Calculated properties

r²SCAN predicts that Mo2SrO4 (P4/mbm) has a formation energy from the elements of -2.31 eV per atom.

r²SCAN gives WHfO4 (P-1) (spin-unpolarized) a formation energy from the elements of -2.84 eV per atom.

r²SCAN predicts that CeTiGe2 (P21/m) has a formation energy from the elements of -0.71 eV per atom.

r²SCAN gives alpha-manganous sulfide a formation energy from the elements of -1.08 eV per atom. In experiments on it, the formation enthalpy is -213 kJ/mol (298 K).

r2SCAN+rVV10 predicts that Ru2HfTe6 (Pmn2_1) has a formation energy from the elements of -0.56 eV per atom.

r2SCAN+rVV10 gives Ag4Se (P4/nmm) a formation energy from the elements of -0.06 eV per atom.

r2SCAN+rVV10 predicts that In2PtGeS5 (P-1) has a formation energy from the elements of -0.53 eV per atom.

r2SCAN+rVV10 gives V2In2Te5 (P6_3mc) a formation energy from the elements of -0.48 eV per atom.

r2SCAN+rVV10 gives In4As2S3 (P1) (spin-unpolarized) a formation energy from the elements of -0.53 eV per atom.

r²SCAN predicts that In2TiGe (P2_1/c) has a formation energy from the elements of -0.30 eV per atom.

r²SCAN predicts that Nb2FeCo (C2/m) has a formation energy from the elements of -0.06 eV per atom.

r²SCAN predicts that BeZnS2 (R3m) has a formation energy from the elements of -1.05 eV per atom.

r2SCAN+U predicts that NiSrP2O7 (P2_1/c) has a formation energy from the elements of -2.62 eV per atom.

r²SCAN predicts that ScSiO3 (P21/c) has a formation energy from the elements of -3.21 eV per atom.

r2SCAN+rVV10 gives Sc2SnSe5 (C2/m) a formation energy from the elements of -1.31 eV per atom.

r2SCAN+rVV10 predicts that Ni2SiTe4 (C2/m) has a formation energy from the elements of -0.02 eV per atom.